Simulation summary

formula; space group; method; formation energy [eV per atom]
Hf2Ir; I4/mmm; r²SCAN; -0.74